Simulation summary

| Crystal | Case | Method | Remark | Quadrupole coupling C_Q of ¹⁷O [MHz] |
|---|---|---|---|---|
| a-InGaZnO₄ (low density, 5.53 g/cc) | O atom (bonded to 1 In and 2 Ga at 1.84 to 2.18 Å) (the higher in coupling of 2 such), no defects, quench #4 | HSE06 on r²SCAN geometries | such values missed their lab check; a learned potential made the glass | 5.96 |